DFT results

Pd2Ni3 in R-3m, #166 was studied in EAM (force field), where its incompressibility equals 151 GPa.
Within PET-MAD-S 1.6+D3(BJ) (machine-learned potential), Al2SeSCl2 in Pm, #6 is found to have an incompressibility of 28 GPa.
Within DFT (PBEsol), AuCoS2 in R-3m, #166 is found to have an incompressibility of 120 GPa.
ordered BaMg0.75Cd0.25 in Im-3m, #229 was studied in hybrid DFT (HSE06), where its incompressibility equals 16 GPa.
Within DFT (PBEsol), ScAuZnAl in F-43m, #216 is found to have an incompressibility of 113 GPa.
Within DFT (PBEsol), Pt2PdGe4 in R-3m, #166 is found to have an incompressibility of 140 GPa.
CdHg4SeSTe3 in Pm, #6 was studied in PET-MAD-S 1.6 (machine-learned potential), where its incompressibility equals 41 GPa.
VFe2Pd4Pt2 in C2/m, #12 was studied in MACE-MPA-0 (machine-learned potential), where its incompressibility equals 183 GPa.
ordered Cs0.5Rb0.5S in Imm2, #44 was studied in DFT (PBEsol), where its incompressibility equals 15 GPa.
SnGe3Si9C in Cm, #8 was studied in DFT (r2SCAN), where its incompressibility equals 89 GPa.
ScIrCoGa in F-43m, #216 was studied in PET-OMat-S (machine-learned potential), where its incompressibility equals 170 GPa.
Within DFT (r2SCAN), Sr2RuCuO6 in I4/m, #87 (remark: doubtful: it relaxed to a cell whose proportions differ from the given one's by over 8%) is found to have an incompressibility of 153 GPa.
ScAl3Ge2Se2 in I4/mmm, #139 was studied in DFT (r2SCAN), where its incompressibility equals 75 GPa.
Within PET-OMat-S (machine-learned potential), CaAg4P2 in P42/mnm, #136 is found to have an incompressibility of 78 GPa.
Within SevenNet-l3i5 (machine-learned potential), AgAuSn in F-43m, #216 is found to have an incompressibility of 66 GPa.
magnesium telluride in Cmc21, #36 was studied in DFT-LDA, where its incompressibility equals 40 GPa.
Within hybrid DFT (HSE06), Mg2Cd2Te3Se in C2, #5 is found to have an incompressibility of 41 GPa.
TiIrGe in P-6m2, #187 was studied in DFT (PBEsol), where its incompressibility equals 212 GPa.
BaAuO2 in R-3m was studied in SevenNet-0 (machine-learned potential) (remark: doubtful: it relaxed to a cell whose proportions differ from the given one's by over 8%), where its incompressibility equals 38 GPa.
In6Al2PtO8 in Fm-3m, #225 was studied in DFT (r2SCAN), where its incompressibility equals 148 GPa.
Ta3Mo4Cr in P4/mmm, #123 was studied in SevenNet-0 (machine-learned potential), where its incompressibility equals 224 GPa.
Within SevenNet-0+D3(BJ) (machine-learned potential), InAl4As2Sb3 in Cm, #8 is found to have an incompressibility of 57 GPa.
Within DFT (PBEsol), Ti3MnO8 in Cm is found to have an incompressibility of 195 GPa.
In4HgSe3 in Pmn21, #31 was studied in DFT (PBEsol), where its incompressibility equals 34 GPa.
Pd3V2S8 in P-3m1 was studied in PET-MAD-S 1.6+D3(BJ) (machine-learned potential) (remark: doubtful: it relaxed to a cell whose proportions differ from the given one's by over 8%), where its incompressibility equals 29 GPa.
Within DFT (r2SCAN), NbMo3 in Immm is found to have an incompressibility of 249 GPa.
Within DFT (PBEsol), ordered Cu4Si0.5Ge0.5 in P4/m, #83 is found to have an incompressibility of 160 GPa.
V16ON in Cmmm was studied in DFT (PBEsol), where its incompressibility equals 217 GPa.
Within DFT (PBEsol), FeCoPtNi in I-4m2 is found to have an incompressibility of 234 GPa.
Within EAM (force field), Fe3Co2Pt4 in C2/m, #12 is found to have an incompressibility of 208 GPa.
CaAgCuSi2 in I-4m2 was studied in PET-OMat-S (machine-learned potential), where its incompressibility equals 83 GPa.
Within EAM (force field), Ti3Co2Au3 in P-62m, #189 is found to have an incompressibility of 129 GPa.